DFT results

Compound  Symmetry  Case  Theory  Remark  Result
Ti3Mo5  Im-3m  -  GGA-PBEsol  -  Poisson's ratio (Hill) 0.437; longitudinal wave velocity of the polycrystalline aggregate 5.388 km/s; transverse sound velocity vt of the polycrystalline aggregate 1.805 km/s; Debye temperature from elastic constants 246.6 K
ZnCd3Sc2Mg2  P-4m2  -  r²SCAN  -  phonon resistivity ρph perpendicular to c at T = 300 K 12.47 uOhm cm; phonon contribution to the c-axis resistivity at 300 K 11.24 uOhm cm; λ 0.234; mean free path of electrons at 300 K 13.06 nm
HgPbS2  Pmc2_1  -  GW (G0W0@PBEsol)  -  computed minimum direct energy gap 1.979 eV
Mg3HgTe3Se  Pm  -  r²SCAN  -  computed band-gap energy 1.2 eV
GaBa2O4  I4/mmm  -  AM05  -  ΔHf -2.4 eV per atom
C3FN  P2_1/m  -  DD-r2SCANH  -  computed band-gap energy 8.4 eV
La2Au3Si  Pmm2  -  HSE  -  cell volume per atom 24 Å^3/atom
Mo2ZrB2  I4/mmm  -  GGA-PBEsol  -  ΔHf -0.5 eV per atom
CuYSeTe  R-3m  -  DFT-LDA  doubtful: it includes the strain energy of another functional's geometry  ΔHf -1.0 eV per atom
AlMoV4  P4/mmm  -  HISS  without LO-TO splitting  top zone-centre optical mode 354 cm-1
In2Zn2CdO6  R3m  +3% equibiaxial strain in (11-20)  r²SCAN  -  lowest zone-centre optic mode frequency (negative when imaginary) 43.73 cm-1
Ga2SbS4  I4/m  +1.6% equibiaxial strain in (001)  MACE-MPA-0 (machine-learned potential)  without LO-TO splitting  top zone-centre optical mode 367 cm-1